First-principles data

Formula & System & Functional & Remark & Result \\
\hline
amorphous Al2O3 with 7.2 OH per nm² & full inhibitor layer of benzenethiol (bound by PhSH + OH* → C6H5S* + H2O), 1.11 nm² cell, 2.7 molecules per nm² & r2SCAN+rVV10 & one patch of a glass that a learned potential made; the full layer is unfavourable at 200 °C and 100 Pa; the slab has a lower form & slab E$_{HOMO}$ (vacuum level = 0) -5.45 eV; lowest unoccupied state of the slab, referenced to vacuum -2.49 eV \\
amorphous Si3N4 with 4.3 NH2 and 4.3 NH per nm² & etch step (*N)2(*NH)SiF + HF(g) + H2O(g) → (*N)(*NH)SiF2 + *NH + H2O(g) (HF breaking the Si-N back bond (to *N), with H2O as the proton's relay), at the Si that starts bonded to F at 1.61, N at 1.70, N at 1.78 and N at 1.82 Å, whose 1.78 Å bond breaks, 1.16 nm² cell & r2SCAN+rVV10 & its edge-sharing tetrahedra may be unusually reactive; one patch of a glass that a learned potential made; one site of one small amorphous model; the surface is metastable, as it has a lower form & E$_{HOMO}$ of the reacted slab (E$_{vac}$ = 0, any gas product removed) -4.74 eV; position of the slab's lowest empty electronic level after the step and loss of any gaseous product (vacuum level set to zero) -0.79 eV; shift in the out-of-plane dipole per cell relative to the pre-step surface (positive toward vacuum, after reaction and loss of any volatile product) 0.03 e Å \\
Si$_{0.5}$Ge$_{0.5}$(100) with coadsorbed OH (on every dimer Si) and H (on every dimer Ge) in an alternating-side pattern along the row & etch step (*Ge)(*GeH)(*Si)Si(OH) + HF(g) + HF(g) → (*Ge)(*GeH)SiF(OH) + *SiH + HF(g) (HF breaking the Si-Si back bond, with a second HF as the proton's relay), central Si, starting bonds to O/Si/Ge/Ge = 1.66/2.36/2.40/2.47 Å, dissociation of the 2.36 Å bond, 1.22 nm² per cell & r2SCAN+rVV10 & its k-points omit Γ, so the gap may be too wide; one random arrangement of the alloy & slab HOMO energy vs. vacuum before the reaction step -4.73 eV; lowest unoccupied level of the slab relative to the vacuum level before reaction -3.24 eV; E$_{HOMO}$ of the reacted slab (E$_{vac}$ = 0, any gas product removed) -4.96 eV; position of the slab's lowest empty electronic level after the step and loss of any gaseous product (vacuum level set to zero) -3.29 eV \\
(0001) face of 4H-SiC with one hydrogen atom bonded to every surface silicon atom & etch step (*C)3SiH + I(g) → (*C)3Si• + HI(g) (I• taking H), simulation cell of 0.98 nm² & r2SCAN+rVV10 & on the hexagonally stacked one of this polytype's two terraces & slab HOMO energy vs. vacuum before the reaction step -6.13 eV; lowest unoccupied level of the slab relative to the vacuum level before reaction -3.29 eV; E$_{HOMO}$ of the reacted slab (E$_{vac}$ = 0, any gas product removed) -5.37 eV; position of the slab's lowest empty electronic level after the step and loss of any gaseous product (vacuum level set to zero) -3.63 eV \\